With r2SCAN, we obtain for Fe$_5$Pt$_3$ (P4/mmm) an energy of formation of -0.23 eV/atom.
Calculations on Cu4TiS4 (I-42m) with HSE06 yield a volume of 17.7 Å³/atom.